First-principles data

According to DFT-PBEsol, Bi substituting for Pb (site 2 of 7) in Pb7Se3Te4 in Cm (1 in 21) has a ⟨d$_{NN}$⟩ (dopant site, 6-fold coordination) of 3.064 Å and a per-atom volume change ΔV/V$_{0}$ of -0.071 %. According to DFT-r2SCAN, the (11-20) surface of beta-Nb2C in P-31m (8.1 Å film) has a DOS within ~0.2 eV of E$_{F}$ of 0.667 states/eV per atom.